| Compound | Space group | Functional | Result |
|---|---|---|---|
| orthorhombic CaFe6Al6 | Immm, no. 71 | r²SCAN | site moments (Ca) -0.12 μB |
| rhombohedral Na3Ca3OsO8 | R-3m, no. 166 | r²SCAN | site moments (Os) 0.44 μB |
| monoclinic Sr2CdRuO6 | C2/m, no. 12 | r²SCAN | site moments (Ru) 1.09 μB |
| rhombohedral Cs3VBr6 | R-3c, no. 167 | r²SCAN+U+rVV10 | site moments (V) 1.86 μB |
| hexagonal Zr2PdGa3 | P6_3/mmc, no. 194 | r²SCAN | site moments (Zr) 0.51 μB; site moments (Pd) 0.06 μB |
| monoclinic KMnGa2(PO4)3·2H2O | C2/c, no. 15 | r²SCAN+U | site moments (Mn) 4.18 μB |
| CsCdUI6 | P312 | r²SCAN+U | site moments (U) 2.86 μB |
| Sc2FeRh9 | P4/mmm | r²SCAN | site moments (Fe) 3.38 μB |
| orthorhombic LiAgUBr6 | Pnn2, no. 34 | r²SCAN+U | site moments (U) 1.97 μB |
| orthorhombic MnCoNi4 | Pmmm, no. 47 | r²SCAN | site moments (Mn) 3.54 μB; site moments (Co) 2.03 μB |
| CsYVBr6 | P312 | r²SCAN+U+rVV10 | site moments (V) 2.59 μB |
| tetragonal V8Mn | I4/mmm, no. 139 | r²SCAN | site moments (Mn) -1.19 μB |
| cubic UPuFeRu | F-43m, no. 216 | r²SCAN | site moments (U) 0.96 μB; site moments (Pu) 4.42 μB; site moments (Fe) -2.83 μB; site moments (Ru) -0.62 μB |
| monoclinic BaInAmO4 | P2_1/c, no. 14 | r²SCAN | site moments (Am) 5.29 μB |
| orthorhombic CrCo2Ir | Amm2, no. 38 | r²SCAN | site moments (Ir) 0.47 μB |
| Ba2AgTeO6 | Fm-3m | r²SCAN | site moments (Ag) 0.12 μB |
| rhombohedral Ba2SrSbO6 | R-3, no. 148 | r²SCAN | site moments (O) 0.16 μB |
| hexagonal UTeF | P-6m2, no. 187 | r²SCAN | site moments (U) 2.47 μB; site moments (Te) -0.05 μB |
| tetragonal Sc8BiSb5 | I-4, no. 82 | r²SCAN | site moments (Bi) -0.05 μB |
| orthorhombic LaNiZr2N4 | Cmcm, no. 63 | r²SCAN | site moments (Ni) 0.71 μB |
| cubic VCrCoGa | F-43m, no. 216 | r²SCAN | site moments (V) -1.18 μB; site moments (Cr) 2.16 μB; site moments (Co) -0.06 μB |
| tetragonal Cs2RhBr2Cl4 | I4/mmm, no. 139 | r²SCAN+rVV10 | site moments (Rh) 0.53 μB; site moments (Br) 0.09 μB; site moments (Cl) 0.03 μB |
| monazite lanthanum chromate(V) | - | r²SCAN+U | site moments (Cr) 0.77 μB |
| monoclinic Tl3GdBr6 | C2, no. 5 | r²SCAN+rVV10 | site moments (Gd) 6.97 μB |